Simulation summary

crystal, space group, functional, remark, result
Na₂HoYS₄, P2/m, r2SCAN meta-GGA, -, energy separation between the two highest valence bands 0.00 eV
Tl₃Dy₃PaS₈, R3̄m, HSE06 hybrid DFT, 4f levels left out, computed energy band gap 1.89 eV
χ-WCo₃, -, r2SCAN meta-GGA, -, average W Bader charge 0.71 e; average Co Bader charge -0.24 e
Ti₂ZnN, R3̄m, r2SCAN meta-GGA, -, unscreened Drude plasma energy 3.83 eV; minimum unscreened plasma energy over polarizations 3.55 eV; lowest plasmon energy ħω_pl 14.33 eV; −Re(ε)/Im(ε) at a wavelength of 633 nm 0.04; percentage of solar radiation absorbed by an opaque slab 45 %; visible transmittance T_vis at a film thickness of 10 nm 25 %